reaction H2* → 2 H* on Al-terminated θ-CuAl2(001) precovered with 7.5 I per nm², in-plane cell area 1.46 nm² by rev-vdW-DF2 (remark: the surface itself rearranges; the layer rearranges into a higher form than its reference, and a lower one may exist; may include a further rebuilding of the surface) -> H-H distance in the transition state (breaking bond) 1.16 Å, magnitude of the transition state's imaginary frequency (rigid slab) 1088 cm-1, net Bader charge on the adsorbate in the transition state -0.60 e, zero-point correction to the forward barrier -0.02 eV
H2* dissociation to 2 H* on Mo(321) + 1.8 PhEt/nm², 1.67 nm² cell, PhEt: ethylbenzene by rev-vdW-DF2 -> H-H distance in the transition state (breaking bond) 1.02 Å, magnitude of the transition state's imaginary frequency (rigid slab) 434 cm-1, net Bader charge on the adsorbate in the transition state -0.31 e